Computed values

Q: What does scalar-relativistic r2SCAN give for a single gas-phase pair of neutral Co and Y atoms (lowest unrestricted SCF solution located)?
A: The net number of unpaired spins (1.2 Å apart) is 0.00, the net number of unpaired spins (1.3 Å apart) is 0.00, the net number of unpaired spins (1.5 Å apart) is 0.00, the net number of unpaired spins (1.6 Å apart) is 0.00, the net number of unpaired spins (1.8 Å apart) is 0.00 and the net number of unpaired spins (2 Å apart) is 0.00.

Q: What does PBE0-D3(BJ)//ωB97X-D3(BJ) give for the vapor-phase elimination of atomic Cl from TiCl3(OAc) to give TiCl2(OAc) (remark: not checked against measurements)?
A: The bond dissociation energy at 0 K is 3.22 eV.

Q: What does ωB97M-V/C-PCM//B3LYP-D4 with no outer waters and a literature proton hydration energy give for the aqueous half-reaction [MoOF3(HF)(H2O)] + e⁻ ⇌ [MoF4(OH)(H2O)]⁻ (remark: the same calculation in ωB97M-V/SMD missed its lab check)?
A: The standard reduction potential vs SHE is 0.50 V.

Q: What does r2SCAN+rVV10 give for monoclinic (P21/c) HfO2 with La on 6.25% and Al on 6.25% of cation sites and compensating vacancies on 3.12% of O sites (fully relaxed Hf28La2Al2O62 supercell, one special quasi-random structure)?
A: The effective coordination number of O is 3.2 and the mean bond length of O is 2.111 Å.

Task: estimate the DFT-r2SCAN result for polar o-Hf0.5Zr0.5O2 with 18.8% of the cations replaced by Sc and 4.69% of the O sites left vacant as compensation (fully relaxed Hf13Zr13Sc6O61 supercell, one special quasi-random structure) (remark: the polar phase is strongly distorted; a more distorted form of the stress-free polar phase is lower; linear only in small fields).
Answer: mean static permittivity (at fixed strain) 30.5, static permittivity along the long axis a (at fixed strain) 23.4, static permittivity along b (at fixed strain) 27.4 and static permittivity along the polar axis c (at fixed strain) 40.8

Task: estimate the rev-vdW-DF2 result for SiH3 on Mo(110) (remark: this method missed its lab check).
Answer: formation energy (against SiH4(g) and H2(g)) -2.11 eV

Q: What does rev-vdW-DF2//PBE0-D3(BJ) give for the gas-phase reaction Ti(CH3CH(CH3)O)4 → TiH(CH3CH(CH3)O)3 + CH3C(CH3)O (remark: the same calculation in ωB97M-V missed its lab check on main-group barriers; the saddle lies below the separated products)?
A: The activation enthalpy at 298 K (one step) is 180.3 kJ/mol.

Q: What does LDA on r2SCAN+rVV10 geometries give for a substrate-free Hf0.5Zr0.5O2 film 6 cation layers thick, cut parallel to the (101) plane of the tetragonal P42/nmc crystal (indexed on a 3.6 × 3.6 × 5.2 Å cell, Hf and Zr in alternate planes, bare, doped with 1 Sr for Hf and 1 O vacancy per 45 Å² cell, dopants in the second cation layer) (remark: the same calculation in r2SCAN+rVV10 missed its lab check; the doped film is only metastable; the doped film is only metastable with the dopants in the middle)?
A: The segregation energy from the film's middle (negative if favorable) is -2.026 eV per Sr.

Task: estimate the RPBE on rescaled r2SCAN geometries result for one boron atom introduced into the amorphous MoN structure (in one cell, at the highest saddle of the easiest endless path, with nearby atoms N 1.43, N 1.45, Mo 2.09, Mo 2.31, Mo 2.40, Mo 2.45, Mo 2.61 Å away, without zero-point energy) (remark: not checked against measurements; the chain of hops may not join up in DFT; for H in metallic glasses such barriers are mostly above the measured ones; a learned potential made the glass).
Answer: activation energy of permeation (per atom, from α-rhombohedral B) 2.01 eV and activation energy of diffusion 3.02 eV

Q: What does DFT-r2SCAN give for an extra Cu atom in porous organosilicate glass (SiCOH) with two methyl groups to three Si (charge +1, mean over cells' lowest sites) (remark: the glass is a bond-switching model)?
A: The Bader charge of Cu is 0.71 e and the net spin moment is 0 μB.

Q: What does rev-vdW-DF2 give for adsorbed SiH3N(CH3)2 on Si-terminated TaSi2(10-12) (remark: some starts fell apart, so it may be short-lived)?
A: The longest Si-H bond length within the adsorbate is 1.70 Å.

Q: What does rev-vdW-DF2 give for Co(acac) adsorbed on Co/Si-terminated CoSi(100) (acac: acetylacetonate)?
A: The longest C-O bond length within the adsorbate is 1.40 Å.

Q: What does r2SCAN+rVV10//rev-vdW-DF2 give for C2H2 adsorbed on Co(0001) (remark: the same calculation in rev-vdW-DF2 missed its lab check on binding energies)?
A: The harmonic free energy of adsorption at 10 Pa (200 °C) is -1.89 eV, the harmonic free energy of adsorption at 10 Pa (300 °C) is -1.63 eV and the harmonic free energy of adsorption at 10 Pa (400 °C) is -1.38 eV.

Task: estimate the DFT-HSE06 result for tantalum-site iridium in B-tantalum pentoxide.
Answer: zero phonon line (electron capture at charge 0) 2.52 eV, relaxation energy (electron capture at charge 0) 0.96 eV, mean phonon energy (electron capture at charge 0) 85 meV, lower bound on the Huang Rhys factor (electron capture at charge 0) 11.4, classical barrier to nonradiative capture (electron capture at charge 0) 0.62 eV and emission peak if radiative (electron capture at charge 0) 1.55 eV

Task: estimate the PBEsol (partly with r2SCAN force constants) + T-matrix and Boltzmann transport result for silicon-site cobalt in beta-silicon carbide ([defect] = 1×10²⁰ cm⁻³, q = +1, ignoring scattering from mobile carriers) (remark: the same calculation in r2SCAN missed its lab check on dopants that give free carriers; the defect's scattering is probably a little low; may not be converged in the phonon mesh; from a small supercell, whose images affect the defect strongly).
Answer: lattice thermal conductivity at 300 K (free paths limited by boundaries to 20 nm) 29.4 W/(m K), lattice thermal conductivity at 300 K (free paths limited by boundaries to 100 nm) 65.1 W/(m K) and lattice thermal conductivity at 300 K (free paths limited by boundaries to 1000 nm) 122 W/(m K)

Q: What does ωB97M-V/SMD//B3LYP-D4 give for the first transition state in the aqueous cleavage of the Si-O bond of SiH3-OH by F⁻ (3 further explicit waters, etchant at 1 mol/L, associative path; at this point: Si-F forms)?
A: The Si-O Wiberg bond order (bond to the leaving group) is 0.74, the intrinsic atomic orbital charge on the central Si is 1.04 e, the intrinsic atomic orbital charge on the leaving O is -0.93 e and the Si-F Wiberg bond order (forming bond) is 0.18.

Task: estimate the B2GP-PLYP-D3(BJ)//ωB97X-D3(BJ) result for the gas-phase dissociative electron attachment e⁻ + MoO(OH) → Mo(OH) + O⁻ (remark: not checked against measurements).
Answer: thermochemical threshold energy at 0 K 5.47 eV

Task: estimate the r2SCAN+rVV10 result for a Hf atom (in C6H18HfN3; bonded to 3 N, and to 3 O of the surface) of the adsorbed product of the step O-H* + Hf(NMe2)4 → O-Hf(NMe2)3* + HNMe2 on hydroxylated (111)-oriented MgO slab with 13.1 bridged OH groups per nm² (surface coverage 1.09 nm⁻²) (remark: the product may have lower forms).
Answer: shortest bond length Hf-N 2.11 Å, longest bond length Hf-N 2.14 Å, shortest bond length Hf-O (to the surface) 1.99 Å, longest bond length Hf-O (to the surface) 2.36 Å and height above the adsorbate-free surface's top heavy atom 1.7 Å

Q: What does r2SCAN+rVV10 give for a bilayer of α-In2Se3 (fourfold side down) in AbBcA CbBaC stacking (sites lettered from the bottom, anions in capitals) (remark: not checked against measurements; rough, as the gap is nearly or fully closed; a layer's own planes slip at some shifts, so it may keep its form only by symmetry)?
A: The valence band maximum relative to the vacuum above (at 0.30 of the way from Γ to M) is -6.704 eV, the share of the valence band maximum on layer 1 from the bottom is 0.00 %, the share of the valence band maximum on layer 2 from the bottom is 100 %, the conduction band minimum relative to the vacuum above (at Γ) is -6.637 eV, the share of the conduction band minimum on layer 1 from the bottom is 92 % and the share of the conduction band minimum on layer 2 from the bottom is 8 %.

Task: estimate the HSE06 on r2SCAN geometries result for an O atom (bonded to 1 In and 2 Ga; 2.91 Å from the defect) at an O vacancy (charge 0; the missing O was bonded to 2 In and 1 Ga; nearest metals Ga at 1.7 Å, In at 1.9 Å, In at 2.7 Å, In at 3.5 Å and In at 3.6 Å) in InGaZnO4 in the amorphous phase (remark: such values missed their lab check; a learned potential made the glass).
Answer: quadrupole coupling C_Q of ¹⁷O 5.02 MHz

Task: estimate the r2SCAN+rVV10//rev-vdW-DF2 result for the elementary step HCOOH* + F* ⟶ HCOO* + HF* on F-precovered Ir(111) at 11.6 F per nm² (in-plane cell area 1.03 nm²) (remark: the same calculation in rev-vdW-DF2 missed its lab check on clean surfaces' barriers; only an estimate, as no saddle converged).
Answer: activation barrier from the separately adsorbed reactants 0.56 eV and energy of the transition state less that on the clean surface, both relative to the gas -0.18 eV

Q: What does PBEsol ΔSCF on r2SCAN+rVV10 geometries give for a Cl atom (bonded to Al; accepting 2 H bonds from N) of intact adsorbed AlMe2Cl on β-Si3N4(0001) with 6.0 NH2 and 6.0 NH per nm² (coverage 0.67 per nm²) (remark: not checked against measurements)?
A: The core-level Cl 2p3/2 binding-energy shift (relative to Cl bonded to Al in gaseous AlMe2Cl) is -2.75 eV.

Q: What does ωB97X-D3(BJ) give for gaseous Zr(OtBu)2 (name: bis(tert-butoxo)zirconium)?
A: The zero-point energy is 6.865 eV.

Q: What does DFT-HSE06 give for a near-interface Si dangling bond backed by three N, Si3N4 on the polar faces of GaN (5.1 Å into the amorphous Si3N4 from interface 2, the N face, (000-1), of GaN against Si3N4, total charge 0, reaction: Si-H + H′2 → Si-H′ + HH′) (remark: one path at one site in one model; a route with other bond changes is lower; not checked against measurements)?
A: The forward barrier is 2.69 eV and the reverse barrier is 2.69 eV.